TiMnIrAl (I-4m2) | DFT-r2SCAN | C11 310 GPa | C12 47.5 GPa | C13 133 GPa | C33 231 GPa | C44 121 GPa | C66 17.9 GPa
MgSbS2Cl (C2/m) | r2SCAN+rVV10 | C46 6.7 GPa